Formula & Case & Method & Remark & Thermochemical reaction threshold ΔE(0 K) [eV] \\
\hline
the gas-phase dissociative electron attachment e⁻ + CuCl(OH) → CuCl⁻ + OH & - & PBE0-D3(BJ)//ωB97X-D3(BJ) & not checked against measurements; the double hybrid and the other functionals disagree & 1.20 \\
dissociative electron attachment to gas-phase WSCl yielding S⁻ and WCl & - & ωB97M-V//ωB97X-D3(BJ) & not checked against measurements & 3.33 \\
reaction AsH2(CH=CH2)(g) + e⁻ → AsH2(g) + C2H3⁻(g) & - & B2GP-PLYP-D3(BJ)//ωB97X-D3(BJ) & not checked against measurements & 2.42 \\
dissociative electron attachment to gas-phase MnOF yielding O⁻ and MnF & - & r²SCAN-D4//ωB97X-D3(BJ) & not checked against measurements & 2.79 \\
Cl⁻ + WF3Cl2⁺ ion-pair channel of gas-phase WF3Cl3 under electron impact & - & PBE0-D3(BJ)//ωB97X-D3(BJ) & not checked against measurements & 7.87 \\
the gas-phase dissociative ionization e⁻ + ZnMe2(thf) → ZnMe(thf) + CH3⁺ + 2 e⁻ & thf: tetrahydrofuran & PBE0-D3(BJ)//ωB97X-D3(BJ) & not checked against measurements & 13.08 \\
dissociative electron attachment to gas-phase Se(CF3) giving CF3⁻ and Se & - & ωB97M-V//ωB97X-D3(BJ) & not checked against measurements & 0.84 \\
H⁻ + AlH(OH2)⁺ ion-pair channel of gas-phase AlH2(OH2) under electron impact & - & PBE0-D3(BJ)//ωB97X-D3(BJ) & not checked against measurements & 8.47 \\
the gas-phase dissociative electron attachment e⁻ + Y(NH2)2 → Y(NH2) + NH2⁻ & - & r²SCAN-D4//ωB97X-D3(BJ) & not checked against measurements & 3.38 \\
the gas-phase dissociative ionization e⁻ + SnH2Br → SnH2⁺ (as loosely held pieces) + Br + 2 e⁻ & - & ωB97M-V//ωB97X-D3(BJ) & not checked against measurements & 9.97 \\
the gas-phase dissociative ionization e⁻ + MeSH → CH2SH + H⁺ + 2 e⁻ & parent molecule: methanethiol & r²SCAN-D4//ωB97X-D3(BJ) & not checked against measurements & 17.40 \\
the gas-phase dissociative electron attachment e⁻ + Co(CO)(NO) → Co(CO) + NO⁻ & - & r²SCAN-D4//ωB97X-D3(BJ) & not checked against measurements & 2.31 \\